Computed values

Formula, Symmetry, Case, Theory, Remark, Result
orthorhombic Al3Ni5, Cmmm, "top surface (001), transport within that plane at right angles to [110], monocrystalline, completely diffuse boundary scattering, cell chosen with a < b", r²SCAN + a Boltzmann size-effect model, not checked against measurements; its bulk resistivity comes from a calculation that missed its lab check, square-wire resistivity at 295 K and 5 nm linewidth 41.2 μΩ·cm; square-wire resistivity at 295 K and 10 nm linewidth 27.6 μΩ·cm; square-wire resistivity at 295 K and 20 nm linewidth 20.7 μΩ·cm
amorphous InGaZnO4 of low density (5.24 g/cm³), -, "Zn atom (neighbours O at 1.95, 2.03 and 2.09 Å; H at 1.53 Å; nearest metal Zn at 2.96 Å; 1.53 Å from the defect) at an O vacancy holding one H (charge -1; as H on metal; the missing O was bonded to 2 In and 1 Zn; nearest metals In at 1.6 Å, In at 1.8 Å, Zn at 2.2 Å, Zn at 2.6 Å and In at 3.4 Å)", HSE06 on r²SCAN geometries, "such values missed their lab check; a learned potential made the glass; metals trap two of the electrons, and in HSE06 such forms are almost never as stable as charge +1", ⁶⁷Zn quadrupolar coupling constant C_Q -34.5 MHz; EFG asymmetry parameter η 0.59
"AlN(0001), with NH2 on three in four of the top Al atoms and NH3 on the rest", -, "reaction N-H* + HfCp2Cl2 → N-Hf(C5H5)2Cl* + HCl (HfCp2Cl2 = dichlorobis(cyclopentadienyl)hafnium), 1.00 nm² cell", optB88-vdW//r²SCAN+rVV10, not checked against measurements; crowded by its periodic images; the polar slab has an unscreened field, energy of the separated products relative to the separated reactants 1.30 eV
splitting of the silicon model compound Si(SiH3)2(OH)-SiH3 at the Si-Si bond by HF in water, -, "plus 2 explicit H2O, etchant conc. 1 M, proceeding associatively on a path other than the lowest found", ωB97M-V/SMD//B3LYP-D4, this method missed its lab check, "effective activation Gibbs energy at 25 °C (maximum rise above the lowest preceding minimum, reactants included) 110.8 kJ mol⁻¹"
gaseous ZnF, -, name: zinc monofluoride, binary-encounter-Bethe (BEB) theory on Hartree-Fock orbitals with an ωB97M-V threshold, not checked against measurements, "kiz (Maxwellian, Te = 2 eV) 1.1e-16 m³/s; kiz (Maxwellian, Te = 3 eV) 8.1e-16 m³/s; kiz (Maxwellian, Te = 5 eV) 4.8e-15 m³/s; kiz (Maxwellian, Te = 10 eV) 2.4e-14 m³/s"
β-Si3N4(0001) slab terminated by 6.0 NH2 and 6.0 NH per square nanometer of surface, -, "surface N atom (bonded to H and Si, and to Si of the adsorbate; donating an H bond to N; level with the adsorbate-free surface's top heavy atom) beside the adsorbed product of the step N-H* + Si2H6 → N-SiH3* + SiH4, at a coverage of 0.67/nm²", r²SCAN+rVV10, the product may have lower forms, r(N-H) 1.02 angstrom; r(N-Si) 1.73 angstrom; N–Si(ads) bond length 1.71 angstrom; H-bond distance between its own H and the accepting N atom 2.03 angstrom
gaseous MgCl(OEt), -, name: chloro(ethoxo)magnesium, ωB97M-V without VV10//ωB97X-D3(BJ), not checked against measurements, orientationally averaged static electronic polarizability 9.68 Å3
Sb substituting for Si at the coincidence interface of B20 CoSi(001) with Ta-terminated WC-type TaN(0001), -, "solute at the most compressed of the Si sites, 1.54 nm² of interface per solute, matching 8:21 surface unit cells, rotated 0°, TaN at -0.5% and -1.5% strain", r2SCAN, "not checked against measurements; an idealized interface, with no sites tried inside the TaN; the host has moments that may be an artifact; the interface was relaxed in a higher electronic state", E_seg vs. substitutional solute in bulk CoSi (E_seg < 0: segregation favored) 0.13 eV